We ran RPBE//r²SCAN+rVV10 on initially clean W(110) after adsorption of 28.3 H atoms per nm² (cell area 0.85 nm²) (remark: r2SCAN+rVV10 missed its lab check on level shifts) and found that its E_vac − EF is 4.25 eV and its Δφ vs. the unmodified surface is -0.39 eV. We ran HSE06 hybrid DFT on a complex of phosphorus replacing carbon and hydrogen at an interstitial site in 4H-SiC (#186) (4H polytype, charge +1, spin 1/2, on the hexagonal site of C, about Cs symmetry, nucleus: Si with 3 C at 1.85 Å and 1 P at 2.15 Å, 2.48 Å from the atom with the most spin, mean of 2 alike) (remark: this charge is never the stable one) and found that its Voronoi spin population of the atom is 0.015 electrons, its l = 0 projected spin population in the atom's PAW sphere is 0.003 electrons and its local p-channel spin population (PAW-sphere projection) is 0.007 electrons.